Computed values

Calculations on ordered Ga<sub>0.75</sub>Al<sub>0.25</sub>As<sub>0.75</sub>Sb<sub>0.25</sub> (R3m) with GAM yield a lowest optical phonon at the zone centre (negative if imaginary) of 41.73 cm⁻¹.
Calculations on ordered InP<sub>0.4</sub>As<sub>0.4</sub>Sb<sub>0.2</sub> (I-4m2) with DFT-r2SCAN yield a volume of 28.6 Å³/atom.
Calculations on WAlO<sub>4</sub> (P2<sub>1</sub>/c) with vdW-DF3-opt2 yield a calculated band gap of 0.00 eV.
With DFT-PBEsol, we obtain for YHfB<sub>4</sub> (P6/mmm) (2/2 SL) a volume of 10.7 Å³/atom.
With rev-vdW-DF2, we obtain for BaNi<sub>3</sub>Li<sub>2</sub> (P6/mmm) an energy of formation of 0.02 eV/atom.
Calculations on BaCdAsH (P4/nmm) with DFT-PBEsol (remark: without LO-TO splitting) yield a top optical phonon of 785 cm-1.
Calculations on MgYZnGa (F-43m) with DFT-HSE06 yield a calculated band gap of 0.00 eV.
Calculations on Sn2SiGe2 (R3m) (at 2 GPa) with DFT (LDA) yield a calculated band gap of 0.00 eV.